Simulation summary

Q: What does SevenNet-0 (machine-learned potential) give for Rb2IrF6 in P-3m1?
A: The heat of formation is -2.19 eV/atom.

Q: What does PBE give for AuNa2ClBr2 in P3m1?
A: The heat of formation is -1.07 eV/atom.

Task: estimate the PET-OMat-S (machine-learned potential) result for Zn2Pb2S3Se in P3m1.
Answer: heat of formation -0.54 eV/atom

Q: What does PET-OMAD-S+D3(BJ) (machine-learned potential) give for MoSSe in P3m1?
A: The heat of formation is -0.89 eV/atom.

Task: estimate the PBE result for NiHfO3 in R-3 (spins ferromagnetic).
Answer: heat of formation -2.29 eV/atom

Q: What does PET-OMat-S (machine-learned potential) give for HfGeN2 in P4/mmm?
A: The heat of formation is -0.61 eV/atom.

Q: What does PBEsol give for SnMg14Li in Amm2?
A: The heat of formation is -0.05 eV/atom.

Q: What does PET-MAD-S 1.6 (machine-learned potential) give for Y3Sc2GaN6 in Cm?
A: The heat of formation is -1.70 eV/atom.